{"compound": "W (110), bare", "system": "reaction [C4H11O3P]* + Mo(PhEt)2 → [C4H11O3P]Mo(PhEt)* + PhEt (Mo(PhEt)2 = bis(ethylbenzene)molybdenum) at a full inhibitor layer of butylphosphonic acid (bound by BuPO3H2 → PC4H10O3* + ½ H2; 5.4 per nm²), 1.48 nm² cell, gas at 10 Pa", "method": "transition-state theory on optB88-vdW//r2SCAN+rVV10", "remark": "not checked against measurements; from a constrained structure, not a true saddle; the final products' energy is unknown; with estimated vibrations", "log10 of the net rate per site in s⁻¹, ignoring competing reactions (150 °C)": -72.4, "log10 of the net rate per site in s⁻¹, ignoring competing reactions (250 °C)": -59.1, "log10 of the net rate per site in s⁻¹, ignoring competing reactions (350 °C)": -50.1}
{"compound": "amorphous Si3N4 with 4.3 NH2 and 4.3 NH per nm²", "system": "reaction NH2* + APTES → C9H22NO3Si* + NH3 (APTES = (3-aminopropyl)triethoxysilane), 1.16 nm² cell, gas at 10 Pa", "method": "transition-state theory on rev-vdW-DF2//r2SCAN+rVV10", "remark": "this method missed its lab check on sticking probabilities; crowded by its periodic images; its edge-sharing tetrahedra may be unusually reactive; one patch of a glass that a learned potential made; the slab has a lower form; with estimated vibrations", "log10 of the net rate per site in s⁻¹, ignoring competing reactions (150 °C)": -7.2, "log10 of the net rate per site in s⁻¹, ignoring competing reactions (250 °C)": -6.4, "log10 of the net rate per site in s⁻¹, ignoring competing reactions (350 °C)": -5.8, "log10 of the net rate per site in s⁻¹, ignoring competing reactions (450 °C)": -5.4}
{"compound": "amorphous InGaZnO₄ with 6.9×10¹⁴ OH/cm²", "system": "reaction O-H* + HfCl4 → O-HfCl3* + HCl at a full inhibitor layer of aniline (bound by aniline + OH* → C6H6N* + H2O; 4.3 per nm²), 1.16 nm² cell, gas at 10 Pa", "method": "transition-state theory on r2SCAN+rVV10", "remark": "not checked against measurements; from a constrained structure, not a true saddle; one patch of a glass that a learned potential made; the slab has a lower form; the top may be a constrained point on the way into the layer; with estimated vibrations", "log10 of the net rate per site in s⁻¹, ignoring competing reactions (150 °C)": -12.8, "log10 of the net rate per site in s⁻¹, ignoring competing reactions (250 °C)": -10.8, "log10 of the net rate per site in s⁻¹, ignoring competing reactions (350 °C)": -9.4}
{"compound": "amorphous SiO₂ with 4.1×10¹⁴ OH/cm²", "system": "reaction O-H* + HfCpCl3 → O-HfCl3* + CpH (HfCpCl3 = trichloro(cyclopentadienyl)hafnium), 1.45 nm² cell, gas at 10 Pa", "method": "transition-state theory on HSE06-D3(BJ)//r2SCAN+rVV10", "remark": "r2SCAN+rVV10 missed its lab check on sticking probabilities; includes a surface proton's move; one patch of a glass that a learned potential made; the adsorbed and transition states count from slightly different forms of the surface; the reference surface relaxed to a lower form; the slab has a lower form; with estimated vibrations", "log10 of the net rate per site in s⁻¹, ignoring competing reactions (150 °C)": -2.8, "log10 of the net rate per site in s⁻¹, ignoring competing reactions (250 °C)": -2.7, "log10 of the net rate per site in s⁻¹, ignoring competing reactions (350 °C)": -2.7, "log10 of the net rate per site in s⁻¹, ignoring competing reactions (450 °C)": -2.6}
{"compound": "Pt (111), bare", "system": "reaction [C6H6N]H* + Hf(NMe2)4 → [C6H6N]Hf(NMe2)3* + HNMe2 (Hf(NMe2)4 = tetrakis(dimethylamido)hafnium) at a full inhibitor layer of aniline (bound by aniline → aniline*; 1.8 per nm²), 1.67 nm² cell, gas at 10 Pa", "method": "transition-state theory on optB88-vdW//r2SCAN+rVV10", "remark": "not checked against measurements; with estimated vibrations", "log10 of the net rate per site in s⁻¹, ignoring competing reactions (150 °C)": 1.9, "log10 of the net rate per site in s⁻¹, ignoring competing reactions (250 °C)": 0.4, "log10 of the net rate per site in s⁻¹, ignoring competing reactions (350 °C)": -0.6}
{"compound": "hydroxylated monoclinic ZrO2(-111), with 4.5 bridging OH per nm²", "system": "reaction O-H* + Ru(EtCp)2 → O-Ru(EtCp)* + EtCpH (Ru(EtCp)2 = bis(ethylcyclopentadienyl)ruthenium) at a full inhibitor layer of bis(dimethylamino)dimethylsilane (bound by SiMe2(NMe2)2 + H* → SiC4H12N* + C2H7N; 2.3 per nm²), 1.33 nm² cell, gas at 10 Pa", "method": "transition-state theory on HSE06-D3(BJ)//r2SCAN+rVV10", "remark": "not checked against measurements; from a constrained structure, not a true saddle; its electronic state is in doubt; the final products' energy is unknown; the reference layer relaxed to a lower form; with estimated vibrations", "log10 of the net rate per site in s⁻¹, ignoring competing reactions (150 °C)": -77.1, "log10 of the net rate per site in s⁻¹, ignoring competing reactions (250 °C)": -62.8, "log10 of the net rate per site in s⁻¹, ignoring competing reactions (350 °C)": -53.0}
{"compound": "amorphous HfO₂ with 6.7×10¹⁴ OH/cm²", "system": "reaction O-[C3H9Si]* + HfCpCl3 → O-Hf(C5H5)Cl2* + [C3H9Si]Cl (HfCpCl3 = trichloro(cyclopentadienyl)hafnium) at a full inhibitor layer of (dimethylamino)trimethylsilane (bound by SiMe3(NMe2) + H* → SiC3H9* + C2H7N; 2.5 per nm²), 1.19 nm² cell, gas at 10 Pa", "method": "transition-state theory on r2SCAN+rVV10", "remark": "not checked against measurements; from a constrained structure, not a true saddle; one patch of a glass that a learned potential made; the products lie above the transition state; with estimated vibrations", "log10 of the net rate per site in s⁻¹, ignoring competing reactions (150 °C)": -1.5, "log10 of the net rate per site in s⁻¹, ignoring competing reactions (250 °C)": -1.6, "log10 of the net rate per site in s⁻¹, ignoring competing reactions (350 °C)": -1.6}
{"compound": "a-MoO₃ surface (4.1 OH nm⁻²) representing the native oxide of molybdenum", "system": "reaction Hf(NO3)4 → Hf(NO3)3* + NO3*, 1.46 nm² cell, gas at 10 Pa", "method": "transition-state theory on optB88-vdW//r2SCAN+rVV10", "remark": "r2SCAN+rVV10 missed its lab check on sticking probabilities; a higher saddle may lie on the way; an unconfirmed saddle; an upper limit; one patch of a glass that a learned potential made; other bonds change too; the product can fall back, so it assumes a further step that takes 1 s; with estimated vibrations", "log10 of the net rate per site in s⁻¹, ignoring competing reactions (150 °C)": -15.0, "log10 of the net rate per site in s⁻¹, ignoring competing reactions (250 °C)": -14.9, "log10 of the net rate per site in s⁻¹, ignoring competing reactions (350 °C)": -14.9, "log10 of the net rate per site in s⁻¹, ignoring competing reactions (450 °C)": -14.8}
{"compound": "Cu (111), bare", "system": "reaction RuO4 → RuO3* + O* at a full inhibitor layer of aniline (bound by aniline → C6H6N* + ½ H2; 5.4 per nm²), less one molecule per cell,, 1.48 nm² cell, gas at 10 Pa", "method": "transition-state theory on rev-vdW-DF2//r2SCAN+rVV10", "remark": "not checked against measurements; from a constrained structure, not a true saddle; the adsorbed precursor is ionized, so this holds only at about one per cell; the rate leaves out the wait in a deeper state, so may be far too fast; the top may be a constrained point on the way into the layer; with estimated vibrations", "log10 of the net rate per site in s⁻¹, ignoring competing reactions (150 °C)": -7.5, "log10 of the net rate per site in s⁻¹, ignoring competing reactions (250 °C)": -6.0, "log10 of the net rate per site in s⁻¹, ignoring competing reactions (350 °C)": -4.9}
{"compound": "Cu₂O(100) with 5.6 bridging OH/nm² (model of native copper oxide)", "system": "reaction O-H* + Hf(NMe2)4 → O-Hf(NMe2)3* + HNMe2 (Hf(NMe2)4 = tetrakis(dimethylamido)hafnium) at a full inhibitor layer of ethanol (bound by EtOH + OH* → C2H5O* + H2O; 5.6 per nm²), less one molecule per cell,, 1.43 nm² cell, gas at 10 Pa", "method": "transition-state theory on HSE06-D3(BJ)//r2SCAN+rVV10", "remark": "not checked against measurements; with estimated vibrations", "log10 of the net rate per site in s⁻¹, ignoring competing reactions (150 °C)": -12.9, "log10 of the net rate per site in s⁻¹, ignoring competing reactions (250 °C)": -11.6, "log10 of the net rate per site in s⁻¹, ignoring competing reactions (350 °C)": -10.8}
{"compound": "amorphous TiO₂ with 4.1×10¹⁴ OH/cm²", "system": "reaction O-H* + Hf(NMe2)4 → O-Hf(NMe2)3* + HNMe2 (Hf(NMe2)4 = tetrakis(dimethylamido)hafnium) at a full inhibitor layer of butanethiol (bound by BuSH + OH* → C4H9S* + H2O; 2.7 per nm²), less one molecule per cell,, 1.46 nm² cell, gas at 10 Pa", "method": "transition-state theory on optB88-vdW//r2SCAN+rVV10", "remark": "not checked against measurements; from a constrained structure, not a true saddle; one patch of a glass that a learned potential made; the true top may be higher; with estimated vibrations", "log10 of the net rate per site in s⁻¹, ignoring competing reactions (150 °C)": 4.1, "log10 of the net rate per site in s⁻¹, ignoring competing reactions (250 °C)": 4.1, "log10 of the net rate per site in s⁻¹, ignoring competing reactions (350 °C)": 4.0}
{"compound": "AlN(0001), with NH2 on three in four of the top Al atoms and NH3 on the rest", "system": "reaction N-H* + HfCp2Cl2 → N-Hf(C5H5)Cl2* + CpH (with that N pulled off the surface, so that the unit has no bond to the surface; HfCp2Cl2 = dichlorobis(cyclopentadienyl)hafnium), 1.00 nm² cell, gas at 10 Pa", "method": "transition-state theory on ωB97M-V//r2SCAN+rVV10", "remark": "r2SCAN+rVV10 missed its lab check on sticking probabilities; a higher saddle may lie on the way; a lower path may exist; a product has no bond to the surface, and might desorb; the polar slab has an unscreened field; with estimated vibrations", "log10 of the net rate per site in s⁻¹, ignoring competing reactions (150 °C)": -29.2, "log10 of the net rate per site in s⁻¹, ignoring competing reactions (250 °C)": -23.9, "log10 of the net rate per site in s⁻¹, ignoring competing reactions (350 °C)": -20.2, "log10 of the net rate per site in s⁻¹, ignoring competing reactions (450 °C)": -17.6}
{"compound": "amorphous Al2O3 with 7.2 OH per nm²", "system": "reaction O-H* + Si3H8 → O-SiH(SiH3)2* + H2, 1.11 nm² cell, gas at 10 Pa", "method": "transition-state theory on r2SCAN+rVV10", "remark": "this method missed its lab check on sticking probabilities; a higher saddle may lie on the way; includes a surface proton's move; one patch of a glass that a learned potential made; other bonds change too; the slab has a lower form", "log10 of the net rate per site in s⁻¹, ignoring competing reactions (150 °C)": -2.6, "log10 of the net rate per site in s⁻¹, ignoring competing reactions (250 °C)": -2.5, "log10 of the net rate per site in s⁻¹, ignoring competing reactions (350 °C)": -2.3, "log10 of the net rate per site in s⁻¹, ignoring competing reactions (450 °C)": -2.2}
{"compound": "Ru (0001), bare", "system": "reaction Hf(NMe2)4 → C8H23HfN4* + H* (by C-H scission; Hf(NMe2)4 = tetrakis(dimethylamido)hafnium) at a full inhibitor layer of butylphosphonic acid (bound by BuPO3H2 → PC4H10O3* + ½ H2; 5.7 per nm²), less one molecule per cell,, 1.57 nm² cell, gas at 10 Pa", "method": "transition-state theory on r2SCAN+rVV10", "remark": "not checked against measurements; from a constrained structure, not a true saddle; the final products' energy is unknown; the reference layer relaxed to a lower form; with estimated vibrations", "log10 of the net rate per site in s⁻¹, ignoring competing reactions (150 °C)": -45.6, "log10 of the net rate per site in s⁻¹, ignoring competing reactions (250 °C)": -38.1, "log10 of the net rate per site in s⁻¹, ignoring competing reactions (350 °C)": -33.1}
{"compound": "clean TiN(100) surface", "system": "reaction RuO4 → RuO3* + O* at a full inhibitor layer of butanethiol (bound by BuSH → C4H9S* + ½ H2; 5.6 per nm²), less one molecule per cell,, 1.78 nm² cell, gas at 10 Pa", "method": "transition-state theory on r2SCAN+rVV10", "remark": "not checked against measurements; from a constrained structure, not a true saddle; its electronic state is in doubt; the adsorbed precursor is ionized, so this holds only at about one per cell; the inhibitors move aside, over an unknown barrier; the reference layer relaxed to a lower form; the top may be a constrained point on the way into the layer; with estimated vibrations", "log10 of the net rate per site in s⁻¹, ignoring competing reactions (150 °C)": 4.0, "log10 of the net rate per site in s⁻¹, ignoring competing reactions (250 °C)": 3.5, "log10 of the net rate per site in s⁻¹, ignoring competing reactions (350 °C)": 3.1}
{"compound": "clean C54-TiSi₂(001) surface", "system": "reaction Hf(OtBu)4 → C16H35HfO4* + H* (by C-H scission; Hf(OtBu)4 = tetrakis(tert-butoxo)hafnium), 1.57 nm² cell, gas at 10 Pa", "method": "transition-state theory on rev-vdW-DF2//r2SCAN+rVV10", "remark": "this method missed its lab check on sticking probabilities; assumes that the H is carried off; the slab has a lower form; with estimated vibrations", "log10 of the net rate per site in s⁻¹, ignoring competing reactions (150 °C)": 3.8, "log10 of the net rate per site in s⁻¹, ignoring competing reactions (250 °C)": 4.0, "log10 of the net rate per site in s⁻¹, ignoring competing reactions (350 °C)": 4.0, "log10 of the net rate per site in s⁻¹, ignoring competing reactions (450 °C)": 4.0}